DFT results

crystal & system & functional & E$_{strain}$ [meV/atom] & uniaxial stress (tension positive) [GPa] \\
\hline
NaCl-type scandium monosulphide & +1.5% uniaxial deformation along [110] & PET-MAD-S 1.6 (machine-learned potential) & 1.551 & 1.811 \\